Simulation summary

1. gaseous CoCp2: ωB97M-V//ωB97X-D3(BJ) energy of the quartet relative to the doublet 6.2 kJ/mol
2. gaseous Zr(OH): ωB97M-V//PBE0-D3(BJ) energy of the quartet relative to the doublet 31.4 kJ/mol
3. gaseous IrBr4: ωB97M-V//PBE0-D3(BJ) (remark: a ground state's spin is unsure) energy of the quartet relative to the doublet 9.3 kJ/mol
4. gaseous Mn(CO)4: ωB97M(2)//PBE0-D3(BJ) (remark: a ground state's spin is unsure) energy of the quartet relative to the doublet 47.0 kJ/mol